r²SCAN+rVV10 gives one CH4 molecule in SiCO glass without hydrogen (carbon content 9 at.%, represented by Si₄₂C₁₀O₆₄) (closest guest–host pair H···O at 2.21 Å, in one cell's bottleneck, bounded by a ring of 9 Si plus 9 O and centred 2.44 Å from the nearest atom of the glass without the guest) (remark: not checked against measurements; the glass is a bond-switching model) an ETS − E_gas for permeation (TS: highest point of the easiest path through the glass, gas: free-gas reference state) of 0.61 eV, an ETS − E_min for diffusion (TS: highest point of the easiest path through the glass, min: lowest-energy site) of 0.95 eV and a zero-point energy correction to the permeation barrier of 0.12 eV.
r²SCAN on r²SCAN+rVV10 geometries predicts that one HCl molecule in a-SiO₂ with a low mass density (closest guest–host pair H···O at 1.83 Å, in one cell's bottleneck, bounded by a ring of 8 Si plus 8 O and centred 2.35 Å from the nearest atom of the glass without the guest) (remark: not checked against measurements; the glass is a bond-switching model; the top is approximate, as no saddle converged) has an ETS − E_gas for permeation (TS: highest point of the easiest path through the glass, gas: free-gas reference state) of 0.93 eV and an ETS − E_min for diffusion (TS: highest point of the easiest path through the glass, min: lowest-energy site) of 1.16 eV.